HfTe2 in P-3m1 | PBE+D3(BJ) | ρλ along the c-axis 87.47 10⁻¹⁶ Ω m²